DFT results

Crystal  System  Method  Wiberg bond order from Mo to the ligand's phenolic O  Wiberg bond order from Mo to the ligand's carbonyl O  Lowest Wiberg bond order from Mo to oxo  Highest Wiberg bond order from Mo to oxo  Wiberg bond order from Mo to water
[MoO3(C6H5O3)(H2O)]⁻ anion in water  distorted octahedral, singlet, ligand bound by 1 carbonyl O and 1 phenolic O; ligand, in any protonation state: maltolate  ωB97M-V/SMD//B3LYP-D4 with no outer waters  0.39  0.26  1.47  1.52  0.13